Cu (Fm-3m, No. 225), stretched along [111] with all other stress components relaxed to a constant 2 GPa hydrostatic tension, stress and strain in excess of their hydrostatic values by r²SCAN (remark: past the first instability in r2SCAN) => deformation enthalpy at 12.5% elongation 95.0 meV/atom, deformation enthalpy at 15% elongation 128.8 meV/atom, deformation enthalpy at 15.6% elongation 137.1 meV/atom, deformation enthalpy at 16.2% elongation 146.1 meV/atom, deformation enthalpy at 17.5% elongation 164.2 meV/atom, deformation enthalpy at 20% elongation 201.3 meV/atom